Computed values

MnPd(001)/BaMgF4(010) Schottky contact
functional: r2SCAN+rVV10 with HSE06 band edges
remark: this method failed a lab check: a barrier's change between two metals on one substrate
n-type Schottky barrier: 3.23 eV
p-type Schottky barrier: 6.24 eV

ZrB2(11-20)/Cs2PtC2(10-10) Schottky contact
functional: r2SCAN+rVV10 with HSE06 band edges
remark: this method failed a lab check: a barrier's change between two metals on one substrate
n-type Schottky barrier: 0.19 eV
p-type Schottky barrier: 1.32 eV